First-principles data

crystal; space group; system; method; remark; result
amorphous InGaZnO_x (In/Ga/Zn molar ratio 3/2/1); -; Ga atom (bonded to 4 O at 1.85 to 1.90 Å), defect-free, quenched sample 3; r2SCAN with semicore states; "such values missed their lab check; a learned potential made the glass"; ⁷¹Ga C_Q 11.1 MHz
N-vacancy–2F complex near the interface of a Si3N4 overlayer on the polar GaN faces; -; 1.4 Å into the amorphous Si3N4 from interface 2, the N face, (000-1), of GaN against Si3N4; HSE; "one site in one model; this method missed its lab check"; Fermi-contact term A_iso for N-14, atom of highest spin density, q = +2 35.6 MHz
CH3-precovered (7.2 nm⁻²), Al-terminated Al3Ta(110) with adsorbed TaCl5; -; 1.4 nm² cell; rev-vdW-DF2; "this method missed its lab check on clean surfaces; an adsorbed state may be short-lived; the layer has a lower arrangement that the search missed; it binds differently on the clean surface"; change in adsorption energy relative to the clean surface (positive = weaker binding) 1.83 eV
amorphous Si2N2O with NH2, OH and NH surface densities of 1.7, 3.4 and 3.4 nm⁻², respectively; -; etch step (*N)(*O)2Si(NH2) + HF(g) → (*N)(*O)SiF(NH2) + *OH (HF breaking the Si-O back bond, with a neighbouring group of the surface as the proton's relay), at the Si that starts bonded to O at 1.63, O at 1.64, N at 1.71 and N at 1.72 Å, whose 1.63 Å bond breaks, 1.18 nm² cell; HSE06-D3(BJ)//r2SCAN+rVV10; "r2SCAN+rVV10 missed its lab check on barriers; its edge-sharing tetrahedra may be unusually reactive; one patch of a glass that a learned potential made; one site of one small amorphous model; the surface is metastable, as it has a lower form"; "activation barrier relative to the adsorbed reactants 1.90 eV; relative TS energy (separated reactants = 0) 0.98 eV; activation energy of the reverse reaction 1.19 eV"
single W adatom on the Cu_0.75Sb_0.25 top layer of Cu(111); -; -; r2SCAN+rVV10; "the adatom is metastable, as it's lower once it enters or rearranges the surface; functionals disagree on its spin; the added element's arrangement is assumed"; "closest Cu separation at the energetically most favourable adsorption site 2.52 Å; height h at the preferred adsorption site, above the top atom of the clean surface 1.19 Å; Bader charge at the preferred adsorption site 0.39 e; abs(μ_spin) on the adatom (Hirshfeld, lowest site) 1.41 μB"
molybdenum silicide (MoSi2); I4/mmm; vacancy-mediated migration of calcium, on Si's site, paired with a vacancy of Si; PBEsol on r2SCAN geometries; "the same calculation in r2SCAN missed its lab check; may not be converged with the cell's size"; Q at fixed vacancy concentration 0.30 eV
Ta on the Si site at the (113) twin boundary in C54 TiSi2; -; substituting on the most open Si site, one solute atom per 0.72 nm², with a the shortest axis and c the longest; r²SCAN; not checked against measurements; solute segregation energy, referenced to a substitutional site in bulk TiSi2 (negative values favour segregation) -2.02 eV
fluorinated monoclinic HfO2(001), with 7.6 bridging F per nm²; -; "surface Hf atom (bonded to 4 O and 2 F, and to O of the adsorbate; 1.1 Å below the adsorbate-free surface's top heavy atom) beside intact adsorbed N2O, coverage 0.95 per nm²"; HSE06 ΔSCF on r2SCAN+rVV10 geometries; "its lab check passed, but had no case like this; one of several forms of this termination; the surface is metastable, as it has a lower form; its calibration, in a metal, may not carry over; less sure for a transition metal in a compound"; Hf 4f7/2 binding energy (referenced to the vacuum level of the adsorbate-free surface, calibrated to one measured line) 22.79 eV